Relaxed structures from a DFT study of these cases:
- an O vacancy with added 2 H near the interface of amorphous Al2O3 on amorphous SiO2
- an O vacancy near the interface of amorphous Al2O3 on amorphous SiO2

They can include metastable forms and reference structures, such as a clean host or a free molecule. Learned potentials proposed many of the starting structures, and made any amorphous part.

A periodic cell (Al52H2O147Si35), relaxed in r2SCAN:
236
Lattice="11 0 0 0 11 0 0 0 24.3453" pbc="T T T"
Al 2.395 8.382 0.041
Al 5.35 0.984 0.133
Al 2.505 2.907 0.146
O 2.881 6.326 0.196
Si 7.128 7.398 0.251
O 4.202 8.672 0.348
O 1.06 1.938 0.371
Si 8.9 5.13 0.409
O 4.077 2.152 0.514
Al 6.002 4.8 0.586
O 2.406 10.267 0.592
Al 0.909 0.194 0.745
Al 10.522 2.786 0.839
O 7.652 4.327 1.14
O 9.433 1.522 1.158
O 6.068 6.526 1.181
Al 9.849 7.743 1.233
O 8.09 8.289 1.253
O 9.551 6.016 1.641
Al 3.854 9.97 1.618
O 5.137 0.174 1.739
O 1.866 7.974 1.692
O 2.641 3.704 1.773
Al 2.386 6.291 1.939
O 5.437 4.099 2.082
Al 4.171 2.94 2.187
O 10.922 3.52 2.393
Al 8.502 1.248 2.549
O 0.632 10.838 2.489
O 10.514 8.515 2.604
Al 7.399 9.075 2.833
O 7.492 10.818 2.778
Al 5.428 6.758 2.923
O 5.78 8.454 2.937
Al 1.261 9.162 2.88
Al 7.129 4.093 3.002
Al 10.319 5.123 2.991
O 1.181 5.52 2.952
O 7.083 2.253 3.096
Al 1.515 3.672 3.205
O 3.683 6.415 3.197
O 3.069 9.842 3.184
Al 5.923 0.846 3.262
O 4.419 1.983 3.638
O 8.761 4.349 3.687
Al 0.328 0.858 3.893
O 9.608 1.345 3.939
O 1.661 1.981 3.892
O 6.371 5.6 3.935
O 8.367 8.362 4.089
O 10.154 6.248 4.32
Al 10.188 7.976 4.332
O 2.757 4.055 4.45
O 0.986 8.51 4.515
Al 3.859 10.252 4.693
O 5.541 10.812 4.679
Al 3.023 5.741 4.809
Al 3.161 2.322 4.998
Al 9.127 5.176 5.345
Al 9.402 2.393 5.357
O 10.865 3.346 5.377
O 0.253 10.877 5.419
O 2.995 0.513 5.6
O 3.552 8.775 5.633
O 4.412 5.686 5.834
Al 6.224 5.927 5.773
Al 7.888 8.207 5.816
O 8.005 6.377 6.02
Al 1.86 8.296 5.987
O 8.361 3.641 6.052
O 7.962 10.041 6.093
Al 6.488 0.025 6.226
O 1.99 6.561 6.17
O 6.1 7.719 6.169
O 9.836 8.344 6.157
Al 9.687 10.442 6.371
Al 1.586 0.127 6.572
O 6.542 1.664 6.605
O 9.5 1.252 6.685
O 3.54 2.94 6.7
O 10.285 5.463 6.732
Al 4.723 8.506 6.911
Al 10.984 3.916 7.011
O 6.109 4.59 7.051
Al 7.116 3.154 7.164
Al 4.345 4.535 7.287
O 5.585 9.991 7.267
O 1.672 9.499 7.352
Al 9.782 6.886 7.607
O 1.257 1.445 7.672
O 1.552 4.215 7.673
Al 1.827 5.924 7.922
O 10.099 10.473 8.104
Al 2.507 2.781 8.24
Al 10.493 1.301 8.293
O 10.13 3.105 8.374
O 3.556 5.861 8.353
O 8.656 8.091 8.416
O 0.414 6.968 8.475
O 3.981 8.751 8.539
O 8.717 5.691 8.792
O 7.378 3.267 8.97
O 4.269 3.602 9.004
Al 2.409 9.378 9.017
Al 5.689 9.619 9.014
Al 8.894 9.684 9.1
O 7.312 10.396 9.313
Al 8.987 4.039 9.363
Al 7.711 6.988 9.426
O 6.193 7.928 9.647
O 5.072 0.125 9.767
O 1.907 2.706 9.926
Al 5.854 3.643 9.855
O 2.427 10.856 9.963
O 10.816 0.977 10.112
Al 3.73 5.318 10.137
O 1.722 5.449 10.112
Al 0.634 6.882 10.258
O 1.872 8.201 10.306
O 5.635 5.289 10.418
Al 6.698 0.603 10.595
O 9.619 9.685 10.653
Al 1.544 1.212 10.799
O 9.685 4.104 10.953
O 8.347 0.98 11.084
O 3.982 6.851 11.137
Al 4.01 10.838 11.134
Si 9.744 0.192 11.156
O 6.034 2.452 11.166
Al 1.493 3.943 11.243
O 7.764 6.784 11.171
Al 5.844 6.985 11.256
O 10.309 7.19 11.274
Si 2.914 7.981 11.617
O 3.291 4.154 11.669
O 3.682 9.317 11.866
O 5.763 10.962 12.017
O 3.049 0.986 12.074
O 0.898 2.344 12.17
Si 8.989 7.271 12.186
Si 9.19 3.97 12.495
O 7.57 4.126 12.502
O 0.907 4.973 12.547
O 10.558 0.228 12.571
Si 6.419 3.035 12.694
O 1.968 7.408 12.775
O 5.963 7.795 12.822
O 8.451 8.602 12.969
O 9.414 2.484 13.065
Si 10.785 1.713 13.214
Si 3.631 4.052 13.281
H 9.06 6.341 13.289
O 5.229 3.9 13.361
H 9.799 4.796 13.495
Si 1.594 6.007 13.538
Si 6.015 0.319 13.579
O 6.782 1.753 13.611
Si 3.168 1.142 13.708
Si 7.026 8.523 13.788
O 3.004 2.726 13.995
O 3.014 5.342 14.046
O 4.573 0.58 14.244
O 6.745 10.074 14.251
O 2.081 0.214 14.446
O 0.575 6.412 14.709
O 0.056 1.654 14.799
O 7.133 7.75 15.217
Si 1.01 0.618 15.593
Si 10.951 6.525 16.179
O 0.242 10.344 16.168
O 9.787 5.422 16.433
O 10.298 7.986 16.442
O 1.754 1.356 16.793
Si 6.889 7.849 16.809
O 1.15 6.299 17.223
O 5.4 7.324 17.184
Si 10.674 9.317 17.278
O 7.111 9.416 17.288
O 7.78 6.714 17.546
O 8.163 1.182 17.606
O 1.722 3.774 17.652
Si 8.833 5.516 17.753
O 3.224 8.365 17.917
O 8.194 4.01 17.964
Si 1.851 2.248 18.112
O 9.45 9.973 18.081
Si 7.966 10.584 18.076
Si 1.872 5.274 18.221
O 3.428 5.725 18.233
Si 4.237 7.142 18.26
O 0.71 8.934 18.441
Si 8.009 2.513 18.593
O 3.29 1.992 18.813
O 9.75 6.075 18.976
Si 2.201 8.991 18.995
O 0.735 1.771 19.212
O 6.519 2.279 19.225
O 2.571 10.519 19.267
O 7.271 10.755 19.543
O 1.128 5.275 19.672
O 4.74 7.265 19.817
Si 3.314 0.79 19.902
O 9.049 2.416 19.857
Si 6.323 0.939 20.142
O 4.816 0.395 20.2
Si 10.681 5.747 20.263
O 2.354 8.097 20.338
Si 0.796 1.408 20.81
Si 3.69 7.505 21.042
O 9.748 4.694 21.05
O 2.388 1.257 21.175
Si 9.569 3.131 21.231
O 10.995 0.089 21.26
O 10.989 6.834 21.383
O 0.05 2.585 21.622
O 6.619 1.313 21.655
O 3.395 6.181 21.909
O 4.324 8.613 22.033
O 9.921 8.975 22.124
O 8.52 2.866 22.43
Si 10.125 10.518 22.523
Si 0.013 7.871 22.609
O 8.705 0.258 22.707
Si 7.708 1.517 22.815
O 1.528 8.347 22.917
O 2.494 4.058 23.243
Si 3.436 5.354 23.297
Si 5.061 9.131 23.341
O 5.125 10.703 23.369
O 6.478 8.351 23.506
O 4.965 4.894 23.601
O 8.003 6.211 23.88
O 10.86 10.521 23.943
O 10.49 7.361 24.053
O 6.875 1.718 24.182
O 10.011 4.154 24.213

A periodic cell (Al52H2O147Si35, charge +4), relaxed in r2SCAN:
236
Lattice="11 0 0 0 11 0 0 0 24.3453" pbc="T T T"
Al 5.432 1.098 0.019
Al 2.461 2.849 0.056
O 0.897 2.043 0.215
Si 7.007 7.482 0.225
O 3.925 9.002 0.151
O 3.14 6.123 0.323
O 4.1 2.192 0.421
Si 8.774 5.257 0.496
O 2.111 10.631 0.6
Al 5.934 4.881 0.691
Al 0.415 0.412 0.849
Al 10.492 2.957 0.82
Al 9.834 7.934 1.026
O 5.973 6.636 1.209
O 8.05 8.381 1.155
O 9.701 1.459 1.253
O 7.596 4.492 1.382
O 1.84 8.173 1.512
Al 3.656 10.275 1.455
O 5.11 0.249 1.628
O 9.506 6.201 1.626
O 2.505 3.43 1.79
Al 2.524 6.569 1.838
Al 4.121 2.883 2.116
O 5.304 4.147 2.167
O 10.823 3.744 2.422
Al 8.498 1.263 2.492
O 10.509 8.517 2.507
O 0.491 10.951 2.605
Al 10.642 5.481 2.734
O 7.506 10.835 2.687
O 1.377 5.653 2.838
Al 7.449 9.107 2.761
Al 1.205 9.295 2.784
O 7.019 2.24 2.883
Al 5.447 6.921 2.932
O 5.833 8.58 3.011
Al 5.937 0.832 3.115
Al 6.931 4.076 3.132
O 3.019 10.004 3.081
Al 1.496 3.712 3.202
O 3.713 6.633 3.205
O 4.34 1.951 3.612
O 6.349 5.747 3.941
Al 0.173 0.954 4.009
O 9.439 1.358 4.007
O 8.408 8.395 4.044
O 1.482 2.115 4.115
O 10.073 6.195 4.198
Al 10.188 7.989 4.237
O 2.792 4.112 4.441
O 0.967 8.579 4.408
O 8.11 3.943 4.48
Al 3.878 10.399 4.546
O 5.579 10.91 4.627
Al 3.111 5.811 4.69
Al 3.129 2.377 4.977
O 10.43 3.532 5.284
Al 9.25 5.099 5.348
Al 8.939 2.444 5.362
O 3.63 8.918 5.53
O 0.264 10.861 5.454
O 3.038 0.589 5.601
Al 6.265 5.995 5.746
Al 1.953 8.347 5.799
Al 7.946 8.259 5.757
O 4.408 5.843 5.87
O 1.935 6.611 5.865
Al 6.621 0.151 6.053
O 8.14 6.399 6.087
O 9.851 8.373 6.13
O 8.022 10.092 6.051
O 7.059 1.849 6.151
O 6.202 7.801 6.172
Al 9.734 10.436 6.371
Al 1.642 0.079 6.515
O 9.591 1.279 6.688
O 10.528 5.589 6.728
Al 4.853 8.726 6.768
O 3.537 3.02 6.86
O 8.697 3.833 6.963
Al 10.625 3.771 6.994
O 6.055 4.624 7.003
Al 7.076 3.247 7.195
O 5.721 10.222 7.242
Al 4.247 4.704 7.296
O 1.742 9.439 7.278
Al 1.307 5.862 7.365
O 1.286 4.083 7.503
Al 9.606 6.922 7.5
O 1.259 1.268 7.733
Al 2.225 2.74 8.094
O 2.99 5.849 8.186
O 10.03 10.434 8.199
Al 10.492 1.215 8.27
O 8.481 8.15 8.378
O 4.144 8.817 8.434
O 0.282 7.063 8.456
O 10.285 2.938 8.587
O 8.791 5.746 8.757
Al 2.517 9.294 8.894
O 7.25 3.2 9.019
Al 8.931 4.006 9.027
Al 5.732 9.784 8.982
Al 8.722 9.72 9.077
O 4.469 4.209 9.219
O 7.362 10.759 9.424
Al 7.667 6.908 9.479
O 4.993 0.232 9.746
O 6.288 8.222 9.819
O 2.003 2.661 9.899
Al 3.3 5.375 9.873
Al 6.017 4.035 9.998
O 2.445 10.682 9.989
Al 0.669 6.892 10.112
O 10.858 0.812 10.233
O 2.044 8.051 10.212
O 1.518 5.372 10.365
O 6.489 5.711 10.358
Al 6.494 0.901 10.555
O 9.479 3.976 10.743
Al 1.663 1.121 10.762
O 4.07 6.621 11.012
O 8.479 7.298 10.97
O 9.286 9.812 10.955
Al 4.027 10.71 11.13
O 5.894 2.602 11.204
Al 5.832 7.186 11.217
Si 9.735 0.39 11.321
O 8.467 1.5 11.311
Al 1.474 3.809 11.302
Si 3.044 7.801 11.521
O 10.828 7.738 11.597
Si 9.251 8.318 11.83
O 3.914 9.082 11.764
Si 8.839 3.147 11.908
O 3.128 4.094 11.873
O 5.805 0.004 11.966
O 3.026 0.8 12.098
O 0.952 2.265 12.171
H 0.513 7.873 12.291
O 7.558 3.893 12.512
O 2.091 7.228 12.714
O 10.347 0.386 12.802
Si 6.247 3.023 12.813
O 0.715 4.909 12.765
O 6.301 7.738 12.784
O 9.765 2.964 13.205
H 10.886 4.626 13.189
O 8.795 8.506 13.326
Si 10.898 1.831 13.384
Si 3.562 3.935 13.428
O 5.174 4.01 13.454
Si 5.995 0.201 13.58
O 6.608 1.715 13.677
Si 1.616 5.998 13.722
Si 3.148 0.929 13.753
Si 7.215 8.436 13.916
O 3.109 2.518 14.071
O 6.898 10.03 14.145
O 4.52 0.235 14.214
O 2.888 5.174 14.246
O 1.952 0.088 14.409
O 0.538 6.573 14.712
O 0.198 1.773 14.934
O 7.181 7.713 15.325
Si 1.025 0.561 15.688
O 0.069 10.407 16.202
O 9.739 5.448 16.339
Si 10.957 6.505 16.267
O 10.408 7.976 16.591
O 1.964 1.161 16.809
Si 6.889 7.775 16.942
O 1.198 6.026 17.138
O 5.405 7.188 17.181
O 7.092 9.345 17.396
Si 10.684 9.352 17.395
O 8.195 1.081 17.616
O 7.805 6.646 17.635
Si 8.848 5.422 17.727
O 1.636 3.522 17.75
O 3.123 8.045 17.815
O 8.249 3.907 17.861
Si 1.891 2.001 18.196
Si 1.904 5.048 18.222
O 3.474 5.46 18.165
Si 4.218 6.916 18.232
O 9.43 9.87 18.228
Si 7.962 10.522 18.184
O 0.828 9.131 18.475
Si 8.064 2.445 18.57
O 9.844 5.9 18.909
Si 2.332 8.882 18.942
O 3.302 1.882 18.96
O 3.058 10.293 19.124
O 0.783 1.275 19.165
O 6.568 2.267 19.188
O 7.298 10.765 19.646
O 1.202 5.188 19.675
O 9.123 2.375 19.821
O 4.715 7.119 19.775
Si 3.431 0.605 19.963
Si 6.402 1.011 20.216
Si 10.738 5.63 20.237
O 2.368 8.008 20.3
O 4.922 0.48 20.442
Si 0.828 1.159 20.816
Si 3.722 7.477 21.024
O 9.819 4.608 21.084
O 2.373 0.813 21.194
Si 9.775 3.02 21.176
O 0.335 2.598 21.332
O 0.009 6.81 21.265
O 10.851 0.117 21.558
O 6.806 1.552 21.658
O 4.328 8.732 21.859
O 3.492 6.236 22.011
O 9.8 8.863 22.115
O 9.004 2.538 22.515
Si 10.974 7.803 22.505
Si 9.955 10.352 22.675
O 1.432 8.459 22.782
O 8.507 0.008 22.909
Si 7.84 1.476 22.865
O 2.568 4.039 23.199
Si 4.96 9.28 23.209
O 5.181 10.844 23.237
Si 3.566 5.295 23.325
O 6.298 8.412 23.522
O 5.104 4.797 23.572
O 7.866 6.255 23.913
O 10.519 7.249 23.963
O 7.012 1.791 24.227
Al 2.099 8.951 24.247
O 10.628 10.216 24.177
O 9.824 4.251 24.26

A periodic cell (Al52H2O147Si35, charge +4), relaxed in r2SCAN:
236
Lattice="11 0 0 0 11 0 0 0 24.3453" pbc="T T T"
Al 5.409 1.062 0.018
Al 2.474 2.827 0.06
Si 7.031 7.451 0.215
O 3.924 8.932 0.176
O 0.92 2.013 0.256
O 3.145 6.103 0.294
O 4.093 2.159 0.44
Si 8.822 5.238 0.482
O 2.13 10.594 0.613
Al 5.991 4.843 0.674
Al 0.445 0.386 0.889
Al 10.524 2.938 0.864
Al 9.869 7.961 0.984
O 8.07 8.357 1.144
O 5.995 6.602 1.194
O 9.729 1.446 1.295
O 7.652 4.474 1.393
O 1.823 8.134 1.502
Al 3.676 10.229 1.458
O 5.121 0.214 1.635
O 9.565 6.202 1.591
O 2.525 3.44 1.792
Al 2.546 6.545 1.815
Al 4.138 2.876 2.117
O 5.346 4.117 2.154
Al 8.516 1.237 2.517
O 10.844 3.747 2.451
O 10.517 8.505 2.503
O 0.521 10.931 2.637
Al 10.672 5.492 2.728
Al 7.469 9.081 2.75
O 7.522 10.811 2.693
Al 1.22 9.267 2.786
O 7.041 2.216 2.901
O 1.408 5.652 2.857
Al 5.466 6.895 2.908
O 5.855 8.553 2.996
Al 5.948 0.809 3.112
Al 6.96 4.056 3.129
O 3.034 9.958 3.083
Al 1.52 3.708 3.208
O 3.734 6.617 3.177
O 4.351 1.939 3.613
O 6.376 5.731 3.924
Al 0.192 0.94 4.029
O 9.454 1.33 4.036
O 8.423 8.384 4.047
O 1.49 2.114 4.127
O 10.089 6.184 4.197
Al 10.198 7.981 4.234
O 2.81 4.104 4.447
O 0.97 8.577 4.418
O 8.117 3.924 4.505
Al 3.879 10.378 4.548
O 5.582 10.882 4.62
Al 3.102 5.815 4.662
Al 3.141 2.366 4.981
O 10.42 3.516 5.32
Al 9.269 5.091 5.346
Al 8.942 2.424 5.375
O 3.634 8.901 5.542
O 0.273 10.86 5.483
O 3.044 0.575 5.604
Al 6.274 5.994 5.719
O 4.413 5.859 5.83
Al 7.967 8.246 5.758
Al 1.953 8.338 5.813
O 1.919 6.597 5.854
Al 6.63 0.118 6.037
O 7.067 1.817 6.121
O 8.149 6.381 6.084
O 9.861 8.35 6.142
O 8.045 10.084 6.056
O 6.221 7.796 6.171
Al 9.746 10.449 6.393
Al 1.655 0.079 6.539
O 9.606 1.297 6.729
O 10.518 5.558 6.752
Al 4.866 8.711 6.771
O 3.545 3.013 6.852
Al 10.641 3.742 7.025
O 8.662 3.799 7.001
O 6.045 4.614 6.957
Al 7.016 3.211 7.151
O 5.737 10.211 7.242
Al 4.243 4.713 7.251
O 1.762 9.437 7.295
Al 1.314 5.848 7.368
O 1.293 4.066 7.528
Al 9.624 6.923 7.51
O 1.263 1.281 7.744
Al 2.256 2.737 8.124
O 3.021 5.866 8.13
O 10.039 10.435 8.212
Al 10.509 1.216 8.318
O 8.504 8.149 8.402
O 4.175 8.809 8.444
O 0.288 7.046 8.462
O 10.251 2.954 8.671
O 8.768 5.733 8.763
Al 8.826 3.984 8.877
Al 2.547 9.296 8.909
O 7.183 3.171 8.992
Al 5.741 9.783 8.985
Al 8.726 9.73 9.087
O 4.471 4.211 9.181
O 7.364 10.775 9.428
Al 7.675 6.923 9.496
O 4.985 0.225 9.748
Al 3.317 5.392 9.821
O 6.331 8.221 9.838
O 2.033 2.655 9.915
Al 5.986 4.032 10.006
O 2.461 10.68 10.01
Al 0.725 6.887 10.114
O 10.88 0.799 10.231
O 2.088 8.046 10.191
O 1.574 5.356 10.277
O 6.504 5.701 10.374
Al 6.466 0.91 10.544
Al 1.7 1.135 10.796
O 9.263 4.101 10.786
O 4.077 6.602 10.996
O 8.6 7.193 10.968
O 9.281 9.799 10.952
H 9.117 5.032 11.062
O 5.919 2.623 11.23
Al 5.804 7.186 11.216
Al 4.035 10.686 11.15
Si 9.775 0.37 11.329
O 8.528 1.542 11.285
Al 1.534 3.861 11.374
Si 3.048 7.778 11.535
O 10.899 7.781 11.574
O 3.969 9.039 11.742
Si 9.316 8.284 11.821
O 3.229 4.031 11.863
O 5.819 0.009 11.961
Si 8.791 3.082 12.02
O 3.045 0.758 12.141
O 0.985 2.236 12.173
H 0.598 7.841 12.284
O 7.553 3.895 12.603
O 0.724 4.88 12.603
O 2.074 7.224 12.696
O 6.354 7.729 12.748
O 10.383 0.363 12.803
Si 6.222 3.033 12.866
O 9.769 2.897 13.226
O 8.838 8.482 13.304
Si 10.947 1.819 13.394
Si 3.547 3.936 13.453
O 5.17 4.01 13.535
Si 6.027 0.188 13.578
Si 1.484 5.876 13.599
O 6.636 1.704 13.674
Si 3.183 0.912 13.796
Si 7.26 8.425 13.886
O 3.134 2.499 14.095
O 6.955 10.022 14.107
O 4.567 0.218 14.232
O 2.809 5.155 14.218
O 2.019 0.072 14.499
O 0.463 6.548 14.612
O 0.219 1.728 14.944
O 7.201 7.694 15.283
Si 1.037 0.538 15.736
Si 10.894 6.483 16.153
O 0.116 10.336 16.198
O 9.693 5.405 16.288
O 10.302 7.944 16.498
O 1.866 1.167 16.919
Si 6.896 7.786 16.894
O 1.149 6.082 17.056
O 5.389 7.276 17.129
O 7.132 9.357 17.324
Si 10.667 9.267 17.353
O 8.198 1.087 17.623
O 7.753 6.62 17.594
O 1.734 3.605 17.709
Si 8.813 5.411 17.677
O 8.202 3.903 17.868
O 3.24 8.307 17.904
O 3.435 5.643 18.112
Si 7.988 10.512 18.148
Si 1.904 2.103 18.242
Si 1.893 5.154 18.152
Si 4.235 7.06 18.224
O 9.457 9.871 18.198
O 0.774 8.917 18.442
Si 8.043 2.441 18.585
O 9.817 5.938 18.829
O 3.346 1.892 18.93
Si 2.256 8.909 19.032
O 6.565 2.212 19.238
O 0.802 1.56 19.328
O 2.654 10.402 19.424
O 1.182 5.26 19.608
O 7.312 10.698 19.61
O 9.114 2.411 19.826
O 4.771 7.146 19.768
Si 3.382 0.697 20.032
Si 6.376 0.9 20.19
Si 10.719 5.717 20.153
O 4.89 0.332 20.311
O 2.378 7.92 20.304
Si 0.879 1.339 20.963
O 9.823 4.703 21.02
Si 3.752 7.428 21.012
Si 9.647 3.137 21.189
O 10.943 6.931 21.157
O 2.473 1.191 21.309
O 0.121 2.603 21.604
O 0.138 0.08 21.655
O 6.714 1.314 21.688
O 4.311 8.68 21.885
O 3.543 6.169 21.981
O 9.79 8.973 22.119
O 8.618 2.884 22.409
Si 10.933 7.851 22.453
Si 10.083 10.432 22.703
Si 7.783 1.579 22.835
O 1.408 8.451 22.778
O 8.764 0.308 22.908
O 2.58 4.006 23.195
Si 4.947 9.227 23.227
Si 3.589 5.253 23.313
O 5.112 10.797 23.264
O 6.314 8.395 23.526
O 5.119 4.745 23.581
O 7.871 6.208 23.907
O 10.453 7.247 23.884
O 6.967 1.79 24.222
Al 2.097 8.92 24.242
O 10.645 10.164 24.248
O 9.872 4.212 24.268

A periodic cell (Al52H2O147Si35, charge +4), relaxed in r2SCAN:
236
Lattice="11 0 0 0 11 0 0 0 24.3453" pbc="T T T"
Al 5.429 1.094 0.012
Al 2.465 2.85 0.043
O 3.927 8.998 0.139
O 0.902 2.046 0.208
Si 7.016 7.484 0.214
O 3.131 6.127 0.293
O 4.101 2.192 0.414
Si 8.784 5.259 0.487
O 2.115 10.633 0.586
Al 5.944 4.879 0.681
Al 0.42 0.414 0.84
Al 10.498 2.961 0.815
Al 9.84 7.934 1.02
O 8.056 8.382 1.148
O 9.705 1.464 1.244
O 5.979 6.636 1.192
O 7.607 4.492 1.371
Al 3.658 10.274 1.444
O 1.839 8.174 1.497
O 5.114 0.243 1.617
O 9.514 6.202 1.619
O 2.509 3.442 1.771
Al 2.524 6.568 1.814
Al 4.123 2.892 2.106
O 5.314 4.15 2.159
O 10.824 3.749 2.418
Al 8.503 1.267 2.484
O 10.512 8.513 2.502
O 0.493 10.947 2.593
Al 10.644 5.486 2.735
O 7.512 10.838 2.677
O 1.381 5.66 2.828
Al 7.458 9.11 2.756
Al 1.208 9.293 2.775
O 7.026 2.246 2.877
Al 5.457 6.92 2.914
O 5.844 8.579 3.002
Al 5.94 0.837 3.1
Al 6.944 4.081 3.129
O 3.021 9.999 3.068
Al 1.498 3.709 3.186
O 3.722 6.629 3.169
O 4.343 1.951 3.594
O 6.374 5.755 3.919
Al 0.176 0.949 3.997
O 9.446 1.363 3.997
O 8.418 8.406 4.045
O 1.482 2.112 4.095
O 10.072 6.196 4.198
Al 10.194 7.989 4.235
O 2.791 4.106 4.418
O 0.965 8.588 4.403
O 8.117 3.945 4.492
Al 3.883 10.396 4.532
Al 3.111 5.808 4.648
O 5.585 10.912 4.607
Al 3.129 2.372 4.962
O 10.436 3.531 5.3
Al 8.954 2.442 5.358
Al 9.255 5.107 5.366
O 0.257 10.866 5.446
O 3.633 8.914 5.513
O 3.034 0.584 5.579
Al 6.272 5.997 5.729
O 4.426 5.811 5.806
O 1.948 6.608 5.824
Al 7.951 8.246 5.754
Al 1.958 8.347 5.788
Al 6.629 0.154 6.032
O 7.076 1.852 6.122
O 8.13 6.398 6.089
O 9.855 8.365 6.142
O 8.023 10.08 6.067
O 6.199 7.804 6.179
Al 9.734 10.443 6.374
Al 1.642 0.08 6.503
O 9.587 1.281 6.689
O 10.549 5.596 6.72
O 3.54 3.009 6.827
Al 4.846 8.737 6.762
Al 10.657 3.789 7.004
O 8.704 3.855 6.991
O 6.06 4.625 6.998
Al 7.083 3.244 7.173
Al 4.252 4.695 7.244
O 5.701 10.251 7.213
Al 1.357 5.875 7.347
O 1.729 9.441 7.26
O 1.323 4.1 7.518
Al 9.708 6.956 7.531
O 1.269 1.271 7.723
Al 2.25 2.737 8.101
O 3.062 5.904 8.111
O 10.04 10.441 8.193
Al 10.502 1.218 8.268
O 0.387 7.065 8.418
O 4.112 8.866 8.408
O 8.585 8.138 8.465
O 10.31 2.941 8.581
O 8.888 5.756 8.81
Al 2.481 9.281 8.891
Al 5.712 9.819 8.945
O 7.237 3.164 8.994
Al 8.93 3.989 9.01
Al 8.735 9.745 9.091
O 4.417 4.177 9.188
Al 7.688 6.881 9.422
O 7.353 10.769 9.397
O 6.245 8.221 9.674
O 4.995 0.232 9.784
Al 3.349 5.463 9.798
O 2.008 2.623 9.9
Al 5.977 3.989 9.943
O 2.437 10.661 10.014
Al 0.661 6.88 10.124
O 10.83 0.788 10.247
O 6.467 5.667 10.235
O 2.069 8.04 10.216
O 1.603 5.367 10.32
Al 6.518 0.894 10.573
O 9.434 3.924 10.727
Al 1.643 1.104 10.78
O 4.153 6.663 10.987
O 9.233 9.769 10.956
Al 5.978 7.192 11.113
O 7.99 7.351 11.139
Al 4.003 10.691 11.135
O 5.883 2.612 11.211
Si 9.711 0.334 11.334
O 8.428 1.454 11.33
Al 1.529 3.809 11.277
O 10.581 7.515 11.323
Si 3.046 7.779 11.526
Si 9.211 8.179 11.75
O 3.917 9.072 11.847
Si 8.81 3.115 11.907
O 3.145 4.04 11.92
O 5.854 10.983 11.994
O 3.037 0.783 12.125
O 0.958 2.251 12.167
O 7.553 3.909 12.519
O 0.704 4.899 12.693
O 2.169 7.158 12.714
O 10.335 0.366 12.808
Si 6.218 3.078 12.812
O 6.129 7.964 12.857
H 5.278 8.435 12.992
H 10.856 4.631 13.085
O 9.746 2.935 13.195
O 8.784 8.443 13.28
Si 10.897 1.817 13.366
Si 3.544 3.919 13.475
O 5.164 4.066 13.481
Si 6.022 0.257 13.594
O 6.57 1.778 13.7
Si 1.577 5.986 13.678
Si 3.172 0.896 13.777
Si 7.333 8.564 14.005
O 3.178 2.475 14.123
O 4.548 0.171 14.22
O 6.994 10.133 14.191
O 2.801 5.118 14.282
O 1.983 0.056 14.443
O 0.491 6.532 14.68
O 0.217 1.759 14.912
O 7.177 7.752 15.336
Si 1.028 0.553 15.687
Si 10.937 6.499 16.233
O 0.058 10.409 16.201
O 9.71 5.451 16.339
O 10.386 7.974 16.56
O 1.949 1.157 16.82
Si 6.874 7.788 16.974
O 1.171 6.038 17.127
O 5.388 7.197 17.157
Si 10.673 9.341 17.38
O 7.072 9.359 17.408
O 8.192 1.086 17.624
O 7.787 6.652 17.641
O 1.627 3.53 17.737
Si 8.837 5.428 17.732
O 3.12 8.069 17.803
O 8.232 3.916 17.871
O 3.453 5.476 18.145
Si 1.88 2.012 18.195
Si 1.883 5.059 18.203
Si 4.2 6.927 18.217
O 9.417 9.858 18.215
Si 7.961 10.532 18.195
O 0.809 9.107 18.466
Si 8.055 2.453 18.578
O 9.826 5.915 18.912
Si 2.315 8.886 18.938
O 3.294 1.892 18.958
O 3.017 10.306 19.13
O 0.774 1.297 19.174
O 6.559 2.267 19.191
O 1.188 5.191 19.659
O 7.302 10.77 19.658
O 9.115 2.384 19.826
O 4.716 7.126 19.753
Si 3.418 0.616 19.962
Si 6.392 1.012 20.22
Si 10.73 5.639 20.232
O 2.369 8.001 20.288
O 4.914 0.469 20.424
Si 0.824 1.177 20.823
Si 3.727 7.474 21.009
O 9.809 4.621 21.082
O 2.371 0.838 21.2
Si 9.765 3.033 21.18
O 0.323 2.611 21.346
O 0.01 6.818 21.257
O 10.851 0.125 21.555
O 6.786 1.554 21.663
O 4.334 8.726 21.848
O 3.503 6.226 21.987
O 9.799 8.87 22.108
O 8.984 2.554 22.513
Si 10.975 7.812 22.497
Si 9.953 10.359 22.669
O 1.433 8.47 22.767
O 8.505 0.017 22.897
Si 7.831 1.482 22.863
O 2.579 4.031 23.178
Si 4.963 9.277 23.199
O 5.179 10.842 23.225
Si 3.572 5.29 23.306
O 6.306 8.415 23.511
O 5.109 4.796 23.565
O 7.877 6.258 23.903
O 10.525 7.256 23.954
O 7.009 1.79 24.228
O 9.837 4.256 24.25
Al 2.102 8.953 24.235
O 10.626 10.221 24.17
